Simulation summary

| crystal | system | functional | remark | energy of reaction for the conversion [eV] |
|---|---|---|---|---|
| pristine α-Al₂O₃(0001) | reaction Al* + NbCl5(g) → [1 Nb in Al's place, with 2 Cl adsorbed]* + AlCl3(g) at a top Al atom (originally bonded to 3 O), 1.37 nm² cell | rev-vdW-DF2//r2SCAN+rVV10 | not checked against measurements | -2.02 |
| pristine β-Ga₂O₃(010) | reaction Ga* + TaF5(g) → [1 Ta in Ga's place, with 2 F adsorbed]* + GaF3(g) at a top Ga atom (originally bonded to 3 O), 1.37 nm² cell | HSE06-D3(BJ)//r2SCAN+rVV10 | not checked against measurements; the surface is metastable, as it has a lower form | -1.88 |
| bare (1̄11) surface of monoclinic HfO₂ | reaction Hf* + 2 Ga(CH3)3(g) → [2 Ga in Hf's place, with 2 CH3 adsorbed]* + Hf(CH3)4(g) at a top Hf atom (originally bonded to 6 O), 1.31 nm² cell | r2SCAN+rVV10 | not checked against measurements | 3.03 |
| clean bixbyite In₂O₃(111) | reaction In* + B(CH3)3(g) → [1 B in In's place]* + In(CH3)3(g) at a top In atom (originally bonded to 5 O), 1.78 nm² cell | HSE06-D3(BJ)//r2SCAN+rVV10 | not checked against measurements | 1.74 |
| clean (110) facet of rutile-structured TiO₂ | reaction Ti* + 2 Al(CH3)3(g) → [2 Al in Ti's place, with 2 CH3 adsorbed]* + Ti(CH3)4(g) at a top Ti atom (originally bonded to 5 O), 1.15 nm² cell | r2SCAN+rVV10 | not checked against measurements; a state may be metastable; sensitive to the slab's thickness; the new atom lies far from the old one's site | -1.82 |
| clean (110) facet of rutile-structured SnO₂ | reaction Sn* + 2 BBr3(g) → [2 B in Sn's place, with 2 Br adsorbed]* + SnBr4(g) at a top Sn atom (originally bonded to 5 O), 1.29 nm² cell | rev-vdW-DF2//r2SCAN+rVV10 | not checked against measurements; sensitive to the slab's thickness | -5.55 |
| bare bixbyite Y2O3(111) | reaction Y* + BF3(g) → [1 B in Y's place]* + YF3(g) at a top Y atom (originally bonded to 5 O), 1.94 nm² cell | HSE06-D3(BJ)//r2SCAN+rVV10 | not checked against measurements | 2.72 |
| clean w-ZnO(101̄0) | reaction Zn* + SiCl4(g) → [1 Si in Zn's place, with 2 Cl adsorbed]* + ZnCl2(g) at a top Zn atom (originally bonded to 3 O), 1.34 nm² cell | RPBE//r2SCAN+rVV10 | not checked against measurements | -2.72 |
| pristine MgO(100) surface | reaction Mg* + TiCl4(g) → [1 Ti in Mg's place, with 2 Cl adsorbed]* + MgCl2(g) at a top Mg atom (originally bonded to 5 O), 1.41 nm² cell | RPBE//r2SCAN+rVV10 | not checked against measurements | -0.08 |